DFT results

According to r²SCAN, a solute W atom at the [1-10] symmetric tilt CSL boundary Σ19(331) in FCC Cu (substituting for Cu on the boundary plane, one solute atom per 1.11 nm²) (remark: this method missed its lab check) has an energy change on moving the solute from a substitutional site in bulk Cu to the segregation site of -0.13 eV.
At the r²SCAN level, Cr at the Cu(111)‖3C-SiC(111) coincidence interface, SiC being Si-terminated (solute on an Cu site, 1.0 Å from the interface, 0.72 nm²/solute, 13:9 matched surface cells, rotated 13.9°, SiC strained by -1.4%/-1.4%) (remark: not checked against measurements; an idealized interface, with no sites tried inside the SiC) shows an energy change on moving the solute from a substitutional site in bulk Cu to the segregation site of -0.51 eV.